Simulation summary

[PBE+D3(BJ)] In4Se3S [P3m1]: volume = 28.7 Å³ per atom
[MACE-MPA-0 (machine-learned potential)] PbHg4SeTe4 [R3m]: volume = 37.9 Å³ per atom